Simulation summary

We ran r2SCAN+rVV10 on C10H6O6 [C2/c] (at 3 GPa) and found that its m_e* is 2.27 m_e.
We ran DFT (PBEsol) on ordered Sr0.8Ca0.2O [I4/m] and found that its lowest optical phonon frequency at Γ (imaginary shown as negative) is 120.6 cm^-1.